{"formula": "rhombohedral double perovskite Ba2BiTaO6", "case": "(0001) biaxial strain, ε = -2%", "xc": "DFT-r2SCAN", "orientationally averaged effective hole mass (harmonic average) [m_e]": 0.396}
{"formula": "ScInSiGeO7", "sg": "P1", "case": "(001) biaxial strain, ε = -2.4%", "xc": "r2SCAN+D3(BJ)-ATM", "orientationally averaged effective hole mass (harmonic average) [m_e]": 1.934}
{"formula": "HfSn2SiO8", "sg": "Cmm2", "case": "uniaxial [010] strain of -2.25%, laterally clamped", "xc": "r2SCAN+rVV10", "orientationally averaged effective hole mass (harmonic average) [m_e]": 1.644}
{"formula": "CeOSe", "sg": "F-43m", "xc": "DFT-PBE", "orientationally averaged effective hole mass (harmonic average) [m_e]": 1.246}